HISS gives Ag2AuNi5 (space group Fmm2) (remark: doubtful: the cells may be in different spin or electronic states, so their differences needn't come from the stated change) a mixing enthalpy with respect to Pmm2 Au3Ag and Pmm2 Ni3Ag of -94.26 meV/atom.